First-principles data

Task: estimate the HSE06 result for AlScLa$_{2}$O$_{6}$ in I4/m, No. 87.
Answer: calculated band gap 4.95 eV

Q: What does HSE06 give for Pt$_{2}$Nb$_{3}$Hf$_{3}$ in Pmm2, No. 25 (uniaxial strain ε = -1.5% along [010])?
A: The cell volume per atom is 18.1 A^3/atom.

Q: What does N12-SX give for Bi$_{2}$PbTe$_{2}$Se$_{2}$ in P2/m, No. 10 (uniaxial strain ε = -3% along [100])?
A: The calculated lowest direct band-gap energy E$_{dir}$ is 0.732 eV.

Q: What does LDA give for ReNaF$_{6}$ in Fm-3m, No. 225 (remark: doubtful: it includes the strain energy of another functional's geometry)?
A: The formation energy per atom is -2.51 eV per atom.

Task: estimate the r2SCAN result for Ga$_{3}$ZnFe$_{4}$ in R-3m, No. 166.
Answer: theoretical density 7.964 g/cc, average nearest-neighbor distance 2.458 Å, unit cell dimension a 4.266 Å, c-axis lattice parameter 19.76 Å and mean first-shell distance at the Fe site 2.667 Å

Task: estimate the BEEF-vdW result for Co$_{4}$NbTa in P6$_{3}$mc, No. 186 (FM state).
Answer: DOS near E$_{F}$ (about ±0.4 eV) 1.487 states/eV per atom, DOS spin polarization near E$_{F}$ -11.47 % and maximum local spin moment 1.033 μ_B

Q: What does PBEsol give for Ir$_{2}$W$_{3}$Zr$_{3}$ in Pmm2, No. 25?
A: The calculated band gap is 0.00 eV.

Q: What does r2SCAN give for Cu$_{2}$Ni$_{3}$Pt in P-3m1, No. 164?
A: The cell volume per atom is 11.7 A^3/atom.